Simulation summary

monoclinic hafnium dioxide, pair made of substitutional titanium on the hafnium site and substitutional nitrogen on the oxygen site, charge 0, spin 1/2, on the O site with 3 Hf at a mean 2.08 Å, about C1 symmetry, nucleus: Ti with 6 O at 1.87 to 2.29 Å and 1 N at 1.95 Å, part of the defect, 1.95 Å from the atom with the most spin
functional: r2SCAN on HSE06 geometries
remark: this charge is never the stable one
N↑ − N↓ in the atom's Voronoi cell: -0.029 electrons

Ge (germanium), pair made of a fluorine interstitial defect and a germanium vacancy, at the measured lattice, charge -1, spin 1, about Cs symmetry, nucleus: Ge with 4 Ge at 2.45 to 2.50 Å, 2.5 Å from the atom with the most spin, mean of 2 alike
functional: PBEsol on HSE06 geometries
remark: the ground state is unsure; probably depends on the cell's size; not a gapped ground state in this method
N↑ − N↓ in the atom's Voronoi cell: 0.035 electrons

HfZrO4 (space group Pc), F on O's site next to Ti on Hf's site, polar orthorhombic phase, Hf and Zr in alternate (001) planes, charge 0, spin 1/2, on the O site with 2 Hf and 1 Zr at a mean 2.11 Å, about C1 symmetry, nucleus: Zr with 7 O at 2.04 to 2.25 Å, 3.35 Å from the atom with the most spin
functional: r2SCAN on HSE06 geometries
N↑ − N↓ in the atom's Voronoi cell: 0.006 electrons

GaAs (gallium(III) arsenide), substitutional chromium on the gallium site, charge -1, spin 2, about Cs symmetry, nucleus: Ga with 4 As at 2.43 to 2.47 Å, 3.99 Å from the atom with the most spin, mean of 2 alike
functional: HSE06
N↑ − N↓ in the atom's Voronoi cell: 0.013 electrons
s contribution to the site's PAW-sphere spin magnetisation: 0.007 electrons
Np↑ − Np↓ in the atom's PAW sphere: 0.006 electrons